Within r2SCAN+rVV10, a (100)-oriented surface of CoSc2Si2 in P4/mbm (15.2 Å thick) is found to have an electron work function of 3.6 eV. Within HSE, a (11-20)-oriented surface of IrKS2 in R3m (5.5 Å thick) (remark: doubtful: the run may have ended in a false, metastable or unconverged electronic or spin state) is found to have an electron work function of 3.7 eV. A (11-20)-oriented surface of SnPbSe2 in R-3m (10.6 Å thick) was studied in mBEEF, where its electron work function equals 4.3 eV. A (100)-oriented surface of NiLaSiN in P4/nmm (3.8 Å thick) was studied in BEEF-vdW, where its electron work function equals 3.3 eV. Neutral antisite vanadium on the Mo sublattice in a sheet of VMoS4 (36-atom simulation cell) was studied in r2SCAN+SOC, where its electron work function equals 6.1 eV. Within HSE12s+SOC, a (010)-oriented surface of TaYN2 in Pnma (8.0 Å thick) is found to have an electron work function of 3.5 eV. Within GGA-PBEsol, a (100)-oriented surface of Zn2Pd3Pt2 in C2/m (8.7 Å thick) is found to have an electron work function of 4.8 eV. A (11-20)-oriented surface of Ni5Fe3 in R3m (4.9 Å thick) was studied in N12, where its electron work function equals 4.0 eV.